Calculated properties

| compound | symmetry | system | method | remark | mean electron mass [electron masses] |
|---|---|---|---|---|---|
| ordered Ga0.8Al0.2As | #44 | - | r2SCAN | - | 0.07 |
| HgHI | #1 | - | rMGGAC | - | 0.51 |
| ordered Sr1.5Ca0.5Cd2P3 | #8 | - | PBEsol | - | 0.21 |
| Lu3Sb3TeO12 | P1 | - | r²SCAN+D3(BJ) | - | 1.21 |
| Sn3Se2S4 | Cm | - | r²SCAN+D3(BJ) | doubtful | 0.55 |
| ordered Sn0.5Ge0.5Se | #14 | atomically thin sheet, layer number N = 1 | r2SCAN | - | 0.24 |
| K3YCl6 | #148 | - | TM | - | 0.59 |
| ordered WS1.5Te0.5 | #10 | atomically thin sheet, 3-layer slab | rev-vdW-DF2 | - | 0.57 |
| Sr2AsCl | R-3m | - | r2SCAN | - | 0.46 |
| ordered Cs0.25Rb0.75Au | #166 | - | optPBE-vdW | - | 0.28 |
| ordered In0.25Ga0.75Te0.25Se0.75 | #8 | - | HISS | - | 0.16 |
| BaLaCuS3 | #11 | - | r2SCAN | - | 0.60 |
| ordered In0.5Al0.5As0.625P0.125Sb0.25 | #1 | - | HSE06 | - | 0.10 |
| Ba2HgSb2 | #36 | - | r2SCAN | - | 0.11 |
| Ga3AlBAs5 | #44 | - | r2SCAN | - | 0.14 |
| ordered SrIn0.5Ga1.5O4 | #166 | - | r²SCAN+D3(BJ)-ATM | - | 0.30 |